DFT results

## AlSiS (space group R-3m), at 4 GPa
r2SCAN+D3(BJ) results
lattice parameter a: 3.635 angstrom
unit-cell parameter c: 31.12 angstrom
mass per unit volume: 2.438 g/cm3
average nearest-neighbour interatomic distance: 2.293 angstrom
shortest bond length from S to its first coordination sphere: 2.306 angstrom
longest S–X distance (X = first-shell neighbor): 2.306 angstrom

## AlInGaBAs<sub>4</sub> (space group Pm, #6), external pressure of 1.5 GPa
HSE06 results
lattice parameter a: 5.632 angstrom
b: 3.862 angstrom
unit-cell parameter c: 7.783 angstrom
mass per unit volume: 5.120 g/cm3
average nearest-neighbour interatomic distance: 2.288 angstrom
shortest bond length from Ga to its first coordination sphere: 2.418 angstrom

## MgCdSSe (space group P3m1, #156), (0001) plane strained biaxially by +1%
r²SCAN results
lattice parameter a: 4.230 angstrom
unit-cell parameter c: 20.20 angstrom
mass per unit volume: 3.943 g/cm3
average nearest-neighbour interatomic distance: 2.559 angstrom
shortest bond length from Mg to its first coordination sphere: 2.524 angstrom
longest Mg–X distance (X = first-shell neighbor): 2.588 angstrom

## PbSnSSe (space group R3m), at 4.5 GPa
r²SCAN results
lattice parameter a: 4.141 angstrom
unit-cell parameter c: 20.28 angstrom
mass per unit volume: 7.228 g/cm3
average nearest-neighbour interatomic distance: 2.891 angstrom
shortest bond length from Pb to its first coordination sphere: 2.928 angstrom
longest Pb–X distance (X = first-shell neighbor): 3.002 angstrom

## In<sub>5</sub>As<sub>3</sub>S<sub>3</sub> (space group Pmm2, #25)
r²SCAN results
lattice parameter a: 4.192 angstrom
b: 12.54 angstrom
unit-cell parameter c: 5.994 angstrom
mass per unit volume: 4.719 g/cm3
average nearest-neighbour interatomic distance: 2.518 angstrom
avg. distance from S to its 2 NNs: 2.491 angstrom

## MgCd<sub>4</sub>S<sub>5</sub> (space group R3m, #160)
r²SCAN results
lattice parameter a: 4.126 angstrom
unit-cell parameter c: 50.53 angstrom
mass per unit volume: 4.240 g/cm3
average nearest-neighbour interatomic distance: 2.515 angstrom

## InAl<sub>2</sub>BN<sub>4</sub> (space group P-42m, #111), uniaxial strain ∥ [001]: +2.4%
r²SCAN results
lattice parameter a: 4.349 angstrom
unit-cell parameter c: 4.376 angstrom
mass per unit volume: 4.727 g/cm3
average nearest-neighbour interatomic distance: 1.784 angstrom
shortest bond length from N to its first coordination sphere: 1.670 angstrom
longest N–X distance (X = first-shell neighbor): 1.670 angstrom

## Al<sub>4</sub>P<sub>3</sub>As (space group P-4m2, #115)
r²SCAN results
lattice parameter a: 3.905 angstrom
unit-cell parameter c: 11.04 angstrom
mass per unit volume: 2.719 g/cm3
average nearest-neighbour interatomic distance: 2.384 angstrom
shortest bond length from Al to its first coordination sphere: 2.377 angstrom
longest Al–X distance (X = first-shell neighbor): 2.433 angstrom

## InGaAl2N4 (space group C2/m)
HSE06 results
lattice parameter a: 9.981 angstrom
b: 2.991 angstrom
unit-cell parameter c: 5.218 angstrom
mass per unit volume: 6.375 g/cm3
average nearest-neighbour interatomic distance: 2.051 angstrom
conventional-cell β: 99.93 °

## rock-salt LaS
r²SCAN results
lattice parameter a: 5.889 angstrom
mass per unit volume: 5.559 g/cm3
average nearest-neighbour interatomic distance: 2.945 angstrom
avg. distance from La to its 6 NNs: 2.945 angstrom
measured: a = 5.854 Å (cubic), density 5.75 g/cm³ (293 K)

## Ta<sub>5</sub>V (space group P4/mmm, #123), uniaxial strain ∥ [110]: -1.5%
r²SCAN results
lattice parameter a: 3.238 angstrom
unit-cell parameter c: 9.861 angstrom
mass per unit volume: 15.35 g/cm3
average nearest-neighbour interatomic distance: 2.779 angstrom
shortest bond length from Ta to its first coordination sphere: 2.731 angstrom
longest Ta–X distance (X = first-shell neighbor): 3.406 angstrom

## rock-salt NaBr (space group Fm-3m)
PBEsol results
lattice parameter a: 5.928 angstrom
mass per unit volume: 3.280 g/cm3
average nearest-neighbour interatomic distance: 2.964 angstrom
shortest bond length from Na to its first coordination sphere: 2.964 angstrom
longest Na–X distance (X = first-shell neighbor): 2.964 angstrom
measured: a = 5.96 Å (rock-salt (B1), 298 K), density 3.2 g/cm³ (cubic, 298 K)

## Ni<sub>2</sub>In<sub>3</sub> (space group P-3m1, #164), (11-20) plane strained biaxially by +2%
r²SCAN results
lattice parameter a: 4.422 angstrom
unit-cell parameter c: 5.416 angstrom
mass per unit volume: 8.521 g/cm3
average nearest-neighbour interatomic distance: 2.649 angstrom
shortest bond length from In to its first coordination sphere: 2.633 angstrom
longest In–X distance (X = first-shell neighbor): 3.222 angstrom
measured: unstrained Ni2In3 (δ', D5_13, P-3m1): a = 4.39, c = 5.3 Å

## Mg6NiPtPd4 (space group I4/mmm), +0.8% uniaxial strain along [001]
r²SCAN results
lattice parameter a: 4.245 angstrom
unit-cell parameter c: 20.45 angstrom
mass per unit volume: 7.437 g/cm3
average nearest-neighbour interatomic distance: 2.711 angstrom
shortest bond length from Pt to its first coordination sphere: 2.691 angstrom
longest Pt–X distance (X = first-shell neighbor): 3.002 angstrom

## In<sub>4</sub>Al<sub>3</sub>As<sub>2</sub>Sb<sub>5</sub> (space group R3m, #160), uniaxial strain ∥ [0001]: +2%
r²SCAN results
lattice parameter a: 4.407 angstrom
unit-cell parameter c: 77.63 angstrom
mass per unit volume: 4.956 g/cm3
average nearest-neighbour interatomic distance: 2.683 angstrom
shortest bond length from As to its first coordination sphere: 2.495 angstrom
longest As–X distance (X = first-shell neighbor): 2.692 angstrom

## V4MoC4 (space group I4/m)
r²SCAN results
lattice parameter a: 6.602 angstrom
unit-cell parameter c: 4.132 angstrom
mass per unit volume: 6.413 g/cm3
average nearest-neighbour interatomic distance: 1.986 angstrom

## Be<sub>2</sub>HgSSe<sub>2</sub> (space group Cmc2<sub>1</sub>, #36)
r²SCAN results
lattice parameter a: 11.27 angstrom
b: 6.616 angstrom
unit-cell parameter c: 6.265 angstrom
mass per unit volume: 5.811 g/cm3
average nearest-neighbour interatomic distance: 2.225 angstrom

## antiperovskite Mg<sub>3</sub>NSb, external pressure of 2 GPa
r²SCAN results
lattice parameter a: 4.308 angstrom
mass per unit volume: 4.334 g/cm3
average nearest-neighbour interatomic distance: 2.333 angstrom
shortest bond length from Sb to its first coordination sphere: 3.046 angstrom
longest Sb–X distance (X = first-shell neighbor): 3.046 angstrom
volume strain ε<sub>V</sub>: -2.159 %

## In<sub>2</sub>PAs (space group P3m1, #156), (0001) plane strained biaxially by -2.4%
r²SCAN results
lattice parameter a: 4.137 angstrom
unit-cell parameter c: 14.12 angstrom
mass per unit volume: 5.326 g/cm3
average nearest-neighbour interatomic distance: 2.561 angstrom
shortest bond length from P to its first coordination sphere: 2.544 angstrom
longest P–X distance (X = first-shell neighbor): 2.561 angstrom

## Cl (space group P2<sub>1</sub>/c, #14), external pressure of 4.5 GPa
r2SCAN+D3(BJ) results
lattice parameter a: 3.580 angstrom
b: 3.723 angstrom
unit-cell parameter c: 7.087 angstrom
mass per unit volume: 2.725 g/cm3
average nearest-neighbour interatomic distance: 2.019 angstrom
shortest bond length from Cl to its first coordination sphere: 2.019 angstrom
measured: Cl2 (solid, Cmce) at ambient pressure: density 2.038 g/cm³ (172.17 K, solid at melting point)

## SrMgTl<sub>2</sub>Cl<sub>6</sub> (space group R-3, #148)
r²SCAN results
lattice parameter a: 7.550 angstrom
unit-cell parameter c: 17.54 angstrom
mass per unit volume: 4.220 g/cm3
average nearest-neighbour interatomic distance: 2.690 angstrom

## In2Al2PAs3 (space group R3m)
r²SCAN results
lattice parameter a: 4.128 angstrom
unit-cell parameter c: 40.54 angstrom
mass per unit volume: 4.490 g/cm3
average nearest-neighbour interatomic distance: 2.494 angstrom

## CaTlSCl (space group R3m, #160)
r2SCAN+rVV10 results
lattice parameter a: 4.041 angstrom
unit-cell parameter c: 23.30 angstrom
mass per unit volume: 4.716 g/cm3
average nearest-neighbour interatomic distance: 2.835 angstrom
avg. distance from S to its 6 NNs: 2.882 angstrom

## YSc2AlN4 (space group R3m)
r²SCAN results
lattice parameter a: 3.189 angstrom
unit-cell parameter c: 31.05 angstrom
mass per unit volume: 4.770 g/cm3
average nearest-neighbour interatomic distance: 2.226 angstrom